MoSi2 (I4/mmm), Ti migration by the interstitial mechanism; DFT (r2SCAN); magnetic moment of Ti (in the lowest state): 0.0 μB; relaxation volume (in the lowest state): 24.4 Å³; shortest Ti-Si distance (in the lowest state): 2.33 Å; shortest Ti-Mo distance (in the lowest state): 2.44 Å